Calculated properties

GGA-PBEsol gives a single Co adatom on the Al(111) surface whose outermost layer is one-quarter Mn (remark: functionals disagree on its spin; the added element's arrangement is assumed) a closest Al separation at the diffusion saddle point (lowest-barrier hop) of 2.21 Å, a perpendicular height at the transition state for the most favourable hop, referenced to the clean surface's highest atom of 1.38 Å, a q_Bader(TS), lowest-barrier hop of -1.66 e and an unsigned Hirshfeld spin moment of the adatom in the transition state for the easiest hop of 0.53 Bohr magnetons.